Calculations on NbWSe3Te (space group Pm) with r²SCAN+rVV10 (remark: doubtful: it includes the strain energy of another functional's geometry) yield a formation energy of -0.62 eV per atom.
Calculations on MgAg2GeTe4 (space group C2) with HSE yield a calculated band gap of 1.03 eV.
Calculations on a neutral N interstitial in CrNb3S6 (space group P6322) (40-atom cell) with GGA-PBEsol yield a largest shift of a host atom of 0.891 Å.
Calculations on CoPt2Ni3 (space group C2/m) with GGA-PBE yield a lattice constant a of 13.55 Å, a lattice constant b of 2.670 Å, a lattice constant c of 4.466 Å, a density of 13.59 g/cm³, a mean distance to the nearest neighbour of 2.558 Å and a β of the conventional cell of 109.0 °.